hydrogen-covered germanium (111) surface, reaction GeH2(g) + H* → GeH3* (insertion in a surface bond) at a surface Ge atom, 1.25 nm² simulation cell by ωB97M-V//r²SCAN+rVV10 (remark: not checked against measurements) -> adsorption energy before reaction (negative if bound) -0.60 eV, reaction energy (from the separated reactants to the product) -2.15 eV
clean W(110), H2 adsorbed on a full inhibitor layer of pyridine (bound by pyridine → C5H4N* + ½ H2; 4.7 per nm²), 1.48 nm² periodic slab model by rev-vdW-DF2//r²SCAN+rVV10 (remark: r2SCAN+rVV10 missed its lab check on layers' densities and losses) -> molecular adsorption energy (negative if bound) -0.06 eV
bare cubic TaN(100), distorted, Mo(CO)6 adsorbed, 1.54 nm² cell by r²SCAN+rVV10 (remark: not checked against measurements; a structure isn't fully relaxed; the ideal slab's distortion is peculiar to this cell) -> molecular adsorption energy (negative if bound) -3.62 eV
dihafnium silicide (Hf$_2$Si) [I4/mcm], Si interstitial by PBEsol + transition-state theory with r²SCAN vibrations (remark: the same calculation in r2SCAN missed its lab check on diffusion in compounds) -> log10 of the defect's own diffusion coefficient in cm²/s at 300 °C (along c) -6.5
sp²-bonded amorphous phase of BN, one He atom, one amorphous cell, at its B9N9 ring bottleneck, nearest atom 2.19 Å from the center in the gas-free matrix, minimum penetrant–matrix distance He–N 2.30 Å by PBE0-D3(BJ) on r²SCAN+rVV10 geometries (remark: not checked against measurements; the glass is a bond-switching model) -> barrier to permeation (highest point of the easiest path through the glass, relative to the free gas) 0.30 eV, barrier to diffusion (highest point of the easiest path through the glass, relative to the lowest site) 0.34 eV
amorphous SiO$_2$ with a surface OH density of 4.1 nm⁻², Al atom (in C2H6Al; bonded to 2 C, and to 2 O of the surface) of reacted AlHMe2 (split into C2H6Al (on O) and H (on Si)), surface coverage 0.69 nm⁻² by r²SCAN on r²SCAN+rVV10 geometries (remark: one small patch, and a learned potential made the glass; the surface is metastable, as it has a lower form; other products may be lower) -> Bader charge of Al (ground state) 2.35 e, Bader charge of Al (with the core hole, counting its charge) 2.52 e, adsorbate's gain of Bader electrons with the core hole (which overstates the charge transfer) 0.24
polar orthorhombic (Pca21) HfO$_2$ with Ca on 3.12% of the cation sites and compensating vacancies on 1.56% of the O sites, zero stress, single Hf$_{31}$CaO$_{63}$ SQS, lowest-energy unconstrained switching path found, 32 f.u. reversed by r²SCAN+rVV10 (remark: not checked against measurements) -> switching barrier 56.2 meV per formula unit
corundum (aluminum(III) oxide), Cl–vacancy complex (Cl$_{O}$–v$_{Al}$), charge +1, spin 1/2, about C1 symmetry, nucleus: Al with 5 O at 1.77 to 2.05 Å and 1 Cl at 2.57 Å, 4.8 Å from the atom with the most spin by PBEsol on HSE06 geometries (remark: the ground state is unsure; the isotropic part lacks core polarization) -> isotropic ²⁷Al hyperfine coupling a -3.75 MHz, axial ²⁷Al hyperfine coupling b (A∥ = a + 2b) 0.67 MHz